Simulation summary

compound	symmetry	theory	total magnetic moment per atom [μB per atom]
K2ZnTiSe4 (potassium zinc titanium selenide)	C222, #21	r²SCAN+rVV10	0.00
La3BeCl3 (lanthanum beryllium chloride)	Pm-3m, #221	r²SCAN+rVV10	0.00
SrPbI (strontium lead iodide)	P4/nmm, #129	r²SCAN+rVV10	0.00
CaSbTe2	P4/mmm, #123	r²SCAN+rVV10	0.00